First-principles data

rhombohedral Ga$_2$SnGe$_2$Te$_3$ [R3m]
functional: r2SCAN with spin-orbit coupling
r²SCAN spin-splitting energy ΔE at the VBM: 8 meV
Rashba parameter at the VBM (r2SCAN): 0.36 eV Å
r2SCAN share of the spin texture along one axis near the VBM: 50 %
r2SCAN overall share of valence-band-edge spins along a single axis: 50 %
conduction-band-edge spin splitting calculated with r²SCAN: 0.000 meV

orthorhombic LaBiS$_3$ [Pnma]
functional: r2SCAN with spin-orbit coupling
r²SCAN spin-splitting energy ΔE at the VBM: 0.000 meV
Rashba parameter at the VBM (r2SCAN): 0.00 eV Å
conduction-band-edge spin splitting calculated with r²SCAN: 0.000 meV
CBM Rashba splitting parameter calculated with r²SCAN: 0.00 eV Å
valley splitting Δ$_v$ of the valence band edge at the r²SCAN level: 0.000 meV

tetragonal Sr$_2$CaSnSe$_4$ [P4/mmm]
functional: r2SCAN with spin-orbit coupling
r²SCAN spin-splitting energy ΔE at the VBM: 0.000 meV
Rashba parameter at the VBM (r2SCAN): 0.00 eV Å
spin-orbit split-off energy Δ$_{SO}$ of the conduction band in r2SCAN: 0.443 eV
conduction-band-edge spin splitting calculated with r²SCAN: 0.000 meV
CBM Rashba splitting parameter calculated with r²SCAN: 0.00 eV Å

tetragonal AgBiOI$_2$ [P4/nmm]
functional: r2SCAN with spin-orbit coupling
r²SCAN spin-splitting energy ΔE at the VBM: 0.000 meV
Rashba parameter at the VBM (r2SCAN): 0.00 eV Å
conduction-band-edge spin splitting calculated with r²SCAN: 0.000 meV
CBM Rashba splitting parameter calculated with r²SCAN: 0.00 eV Å
valley splitting Δ$_v$ of the valence band edge at the r²SCAN level: 0.000 meV

monoclinic SrLu$_2$Te$_4$ [C2/m]
functional: r2SCAN with spin-orbit coupling
r²SCAN spin-splitting energy ΔE at the VBM: 0.000 meV
Rashba parameter at the VBM (r2SCAN): 0.00 eV Å
conduction-band-edge spin splitting calculated with r²SCAN: 0.000 meV
CBM Rashba splitting parameter calculated with r²SCAN: 0.00 eV Å
valley splitting Δ$_v$ of the valence band edge at the r²SCAN level: 0.000 meV

monoclinic BiGaO$_3$ [Cm]
functional: r2SCAN with spin-orbit coupling
r²SCAN spin-splitting energy ΔE at the VBM: 20 meV
Rashba parameter at the VBM (r2SCAN): 0.37 eV Å
r2SCAN share of the spin texture along one axis near the VBM: 75 %
r2SCAN overall share of valence-band-edge spins along a single axis: 64 %
conduction-band-edge spin splitting calculated with r²SCAN: 15 meV

BiTeI [P3m1]
functional: r2SCAN with spin-orbit coupling
r²SCAN spin-splitting energy ΔE at the VBM: 199 meV
Rashba parameter at the VBM (r2SCAN): 2.02 eV Å
r2SCAN share of the spin texture along one axis near the VBM: 50 %
r2SCAN overall share of valence-band-edge spins along a single axis: 50 %
conduction-band-edge spin splitting calculated with r²SCAN: 255 meV

orthorhombic Bi$_3$O$_3$(OH)S [Cmc2$_1$]
functional: r2SCAN with spin-orbit coupling
r²SCAN spin-splitting energy ΔE at the VBM: 0.000 meV
conduction-band-edge spin splitting calculated with r²SCAN: 38 meV
CBM Rashba splitting parameter calculated with r²SCAN: 0.36 eV Å
single-axis share of the spin texture at the conduction band minimum in r²SCAN: 97 %
overall weight of one spin axis in the CB-edge spin texture with the r2SCAN meta-GGA: 96 %

monoclinic TlBiSeI$_2$ [P2$_1$/m]
functional: r2SCAN with spin-orbit coupling
r²SCAN spin-splitting energy ΔE at the VBM: 0.000 meV
Rashba parameter at the VBM (r2SCAN): 0.00 eV Å
conduction-band-edge spin splitting calculated with r²SCAN: 0.000 meV
CBM Rashba splitting parameter calculated with r²SCAN: 0.00 eV Å
valley splitting Δ$_v$ of the valence band edge at the r²SCAN level: 0.000 meV

monoclinic tellurium dibromide [P2$_1$/c]
functional: r2SCAN with spin-orbit coupling
r²SCAN spin-splitting energy ΔE at the VBM: 0.000 meV
Rashba parameter at the VBM (r2SCAN): 0.00 eV Å
conduction-band-edge spin splitting calculated with r²SCAN: 0.000 meV
CBM Rashba splitting parameter calculated with r²SCAN: 0.00 eV Å
valley splitting Δ$_v$ of the valence band edge at the r²SCAN level: 0.000 meV

monoclinic Lu$_3$SbF$_{12}$ [Pm]
functional: r2SCAN with spin-orbit coupling
r²SCAN spin-splitting energy ΔE at the VBM: 3 meV
Rashba parameter at the VBM (r2SCAN): 0.03 eV Å
conduction-band-edge spin splitting calculated with r²SCAN: 118 meV
CBM Rashba splitting parameter calculated with r²SCAN: 0.37 eV Å
single-axis share of the spin texture at the conduction band minimum in r²SCAN: 69 %

cubic Tl$_3$TaS$_4$ [I$\bar{4}$3m]
functional: r2SCAN with spin-orbit coupling
r²SCAN spin-splitting energy ΔE at the VBM: 5 meV
Rashba parameter at the VBM (r2SCAN): 0.20 eV Å
r2SCAN share of the spin texture along one axis near the VBM: 100 %
spin-orbit split-off energy Δ$_{SO}$ of the conduction band in r2SCAN: 0.627 eV
conduction-band-edge spin splitting calculated with r²SCAN: 0.000 meV